{"formula": "CH3CH2OH* → CH2CH2OH* + H* on Ru(0001) at a DMBD precoverage of 1.3 nm⁻²", "case": "1.59 nm² cell, dmbd: 2,3-dimethylbutadiene", "xc": "optB88-vdW//rev-vdW-DF2", "remark": "the same calculation in rev-vdW-DF2 missed its lab check on clean surfaces' barriers", "activation energy from the adsorbed reactant [eV]": 0.76, "reverse activation barrier from the separately adsorbed products [eV]": 0.72}
{"formula": "elementary step AlI3* → AlI2* + I* on NiAl(110) (Al/Ni termination, CO precoverage 8.5 nm⁻²)", "case": "0.94 nm² cell", "xc": "rev-vdW-DF2", "remark": "this method missed its lab check on clean surfaces' barriers", "activation energy from the adsorbed reactant [eV]": 0.67}
{"formula": "reaction Si2Cl6* → SiCl2SiCl3* + Cl* on Si-terminated C54-TiSi2(111) precovered with 3.3 (Cp) per nm²", "case": "1.82 nm² cell", "xc": "rev-vdW-DF2", "remark": "this method missed its lab check on clean surfaces' barriers; the barrier may be too high, as the path starts above the reactants' lowest state; the barrier may be too low, as DFT didn't follow the whole path", "activation energy from the adsorbed reactant [eV]": 1.40, "ETS − E(gas-phase reactant) [eV]": 0.83}
{"formula": "Al(CH3)3* to Al(CH3)2* + CH3* conversion on an acac-precovered Rh(111) surface (1.9 acac per nm²)", "case": "1.57 nm² cell, acac: acetylacetonate", "xc": "r²SCAN+rVV10//rev-vdW-DF2", "remark": "the same calculation in rev-vdW-DF2 missed its lab check on clean surfaces' barriers; an adsorbed state may be short-lived; the slab's lower magnetic state isn't used", "activation energy from the adsorbed reactant [eV]": 0.13}
{"formula": "reaction TiCpCl2* → TiCl2* + (Cp)* on Si/Ti-terminated Ti5Si3(0001)", "xc": "rev-vdW-DF2", "remark": "this method missed its lab check; the program warned about an electronic state; an adsorbate's ring lies on the surface, and has nearly left its metal", "activation energy from the adsorbed reactant [eV]": 0.66}
{"formula": "CH3CH(CH3)NCCH3(a) → CH3C(CH3)NCCH3(a) + H(a) on the Al-terminated (10-11) face of Ni2Al3", "xc": "optB88-vdW//rev-vdW-DF2", "remark": "the same calculation in rev-vdW-DF2 missed its lab check", "activation energy from the adsorbed reactant [eV]": 1.19}
{"formula": "the reaction Si3H8* → SiH3SiHSiH3* + H* on Co/Si-terminated CoSi(100) precovered with 2.6 acac per nm²", "case": "1.56 nm² cell, acac: acetylacetonate", "xc": "optB88-vdW//rev-vdW-DF2", "remark": "the same calculation in rev-vdW-DF2 missed its lab check on clean surfaces' barriers; an adsorbate has partly split; it may split as it lands", "activation energy from the adsorbed reactant [eV]": 0.28}
{"formula": "reaction Ir(MeCp)(cod)* → Ir(cod)* + (MeCp)* on Ir(211) precovered with 7.7 NH per nm²", "case": "1.82 nm² cell, cod: 1,5-cyclooctadiene", "xc": "r²SCAN+rVV10//rev-vdW-DF2", "remark": "the same calculation in rev-vdW-DF2 missed its lab check on clean surfaces' barriers", "activation energy from the adsorbed reactant [eV]": 0.30}
{"formula": "reaction Al(N(CH3)2)I* → Al(N(CH3)2)* + I* on Al/Cu-terminated η2-CuAl(001) (axes b < c < a)", "xc": "r²SCAN+rVV10//rev-vdW-DF2", "remark": "the same calculation in rev-vdW-DF2 missed its lab check", "activation energy from the adsorbed reactant [eV]": 0.50}
{"formula": "elementary step cyclo[CH2CH2CH2CH2CH2CH2CH2CH2]* → cyclo[CH2CH2CH2CH2CH2CH2CH2CH]* + H* on the Al/Cu-terminated θ-CuAl2(101) surface", "xc": "rev-vdW-DF2", "remark": "this method missed its lab check", "activation energy from the adsorbed reactant [eV]": 1.53, "ETS − E(gas-phase reactant) [eV]": 1.03}
{"formula": "SiI2OC(CH3)(CHC(CH3)(O))(a) → SiIOC(CH3)(CHC(CH3)(O))(a) + I(a) over ScSi(010) (Sc/Si-terminated, axes c < a < b)", "xc": "RPBE//rev-vdW-DF2", "remark": "further bonds break past the saddle", "activation energy from the adsorbed reactant [eV]": 0.13}
{"formula": "decomposition of adsorbed Al(CH3)3 to adsorbed Al(CH3)2 and adsorbed CH3 on Mo(110) with 5.3 preadsorbed Cl atoms per nm²", "case": "1.12 nm² cell", "xc": "r²SCAN+rVV10//rev-vdW-DF2", "remark": "the same calculation in rev-vdW-DF2 missed its lab check on clean surfaces' barriers; an adsorbed state may be short-lived; the layer rearranges into a higher form than its reference, and a lower one may exist", "activation energy from the adsorbed reactant [eV]": 0.32}
{"formula": "surface reaction Co(CO)3(NO)(a) → Co(CO)2(NO)(a) + CO(a) on Si-terminated CoSi2(111) with H preadsorbed at 8.1 atoms nm⁻²", "case": "1.12 nm² cell", "xc": "r²SCAN+rVV10//rev-vdW-DF2", "remark": "the same calculation in rev-vdW-DF2 missed its lab check on clean surfaces' barriers; the layer rearranges into a lower form than its reference; counts from the reactant's rearranged layer; the top may be too high, as its layer is in a higher form than the reactant's", "activation energy from the adsorbed reactant [eV]": 0.52}
{"formula": "reaction (MeCp)* → cyclo[C(CH2)CHCHCHCH]* + H* on Hf/N-terminated HfN(100)", "xc": "r²SCAN+rVV10//rev-vdW-DF2", "remark": "the same calculation in rev-vdW-DF2 missed its lab check", "activation energy from the adsorbed reactant [eV]": 1.06}
{"formula": "CFO(a) → CO(a) + F(a) on the Pt(111) facet", "xc": "RPBE//rev-vdW-DF2", "activation energy from the adsorbed reactant [eV]": 0.39}
{"formula": "the reaction Si2Cl6* → SiCl2SiCl3* + Cl* on Si-terminated TaSi2(10-12) precovered with 6.5 Br per nm²", "case": "1.53 nm² cell", "xc": "rev-vdW-DF2", "remark": "this method missed its lab check on clean surfaces' barriers; the barrier may be too high, as the path starts above the reactants' lowest state; the layer rearranges into a higher form than its reference, and a lower one may exist; DFT didn't follow the whole path", "activation energy from the adsorbed reactant [eV]": 2.24, "ETS − E(gas-phase reactant) [eV]": 1.80, "transition-state energy relative to that on the clean surface, both referenced to the gas phase [eV]": 2.01}
{"formula": "MoI3(a) → MoI2(a) + I(a) on the Si-terminated (110) face of Mo5Si3", "xc": "rev-vdW-DF2", "remark": "this method missed its lab check; close to its periodic image, so may depend on the cell's size; the barrier may be too low, as DFT didn't follow the whole path", "activation energy from the adsorbed reactant [eV]": 0.33}
{"formula": "SiBrI* → SiBr* + I* step on ZrSi2(021) with Si termination and axes c < a < b", "xc": "rev-vdW-DF2", "remark": "this method missed its lab check", "activation energy from the adsorbed reactant [eV]": 0.11}
{"formula": "the reaction SiH3CH3* → CH3* + SiH3* on Ru/Si-terminated CsCl-type RuSi(110) precovered with 2.1 tmm per nm²", "case": "0.97 nm² cell, tmm: trimethylenemethane", "xc": "optB88-vdW//rev-vdW-DF2", "remark": "the same calculation in rev-vdW-DF2 missed its lab check on clean surfaces' barriers; it may split as it lands; the surface itself rearranges", "activation energy from the adsorbed reactant [eV]": 2.11}
{"formula": "fluorine loss from adsorbed SiF3I (SiF3I* → SiF2I* + F*) on the Mo/Si-terminated (110) slab of tetragonal MoSi2", "xc": "RPBE//rev-vdW-DF2", "remark": "only an estimate, as no saddle converged", "activation energy from the adsorbed reactant [eV]": 0.82, "ETS − E(gas-phase reactant) [eV]": 0.78}
{"formula": "the reaction CH2CCHCO* → CHCCHCO* + H* on Al/Ru-terminated RuAl(110)", "xc": "RPBE//rev-vdW-DF2", "activation energy from the adsorbed reactant [eV]": 0.10}
{"formula": "the reaction SiHCl3* → SiCl3* + H* on Si-terminated PtSi(011) (axes b < a < c) precovered with 6.3 Cl per nm²", "case": "1.58 nm² cell", "xc": "optB88-vdW//rev-vdW-DF2", "remark": "the same calculation in rev-vdW-DF2 missed its lab check on clean surfaces' barriers; the surface itself rearranges", "activation energy from the adsorbed reactant [eV]": 1.46, "ETS − E(gas-phase reactant) [eV]": 1.00}
{"formula": "reaction [CH3][N]1[SiH]2[N]([CH3])[C]12[CH3]* → cyclo[C(CH3)N(CH3)SiHN(CH3)]* on Co(0001)", "xc": "optB88-vdW//rev-vdW-DF2", "remark": "the same calculation in rev-vdW-DF2 missed its lab check; it probably has a faster way to split; an earlier saddle may be higher; further bonds break past the saddle", "activation energy from the adsorbed reactant [eV]": 0.58, "ETS − E(gas-phase reactant) [eV]": -2.76}
{"formula": "the reaction CH3NC(CH3)(O)NCH3* → CH3NC(CH3)O* + CH3N* on Cu(111)", "xc": "r²SCAN+rVV10//rev-vdW-DF2", "remark": "the same calculation in rev-vdW-DF2 missed its lab check", "activation energy from the adsorbed reactant [eV]": 0.31}